Calculated properties

At the r²SCAN+U level, O$_{11}$P$_2$W$_2$ (Pnma, orthorhombic) shows a bulk modulus B of 69 GPa. At the r²SCAN+rVV10 level, Os2As2TeSe (P21) shows a bulk modulus B of 154 GPa. According to r²SCAN, Ag$_3$Cu$_4$O$_8$ (P$\bar{1}$, triclinic) has a bulk modulus B of 70 GPa. At the r²SCAN+rVV10 level, KRh$_2$Sb$_2$ (I4/mmm, tetragonal) shows a bulk modulus B of 44 GPa. At the r²SCAN level, As$_{10}$Ga$_{13}$Rb$_3$ (Pm$\bar{3}$, cubic) shows a bulk modulus B of 54 GPa. According to r²SCAN+U, Ni$_6$O$_8$Te (Fm$\bar{3}$m, cubic) has a bulk modulus B of 158 GPa. According to r²SCAN, Ag$_2$N$_2$Ti$_3$ (R$\bar{3}$m, rhombohedral) has a bulk modulus B of 151 GPa. According to r²SCAN, SrNiIrGaGe (P4/nmm) has a bulk modulus B of 114 GPa.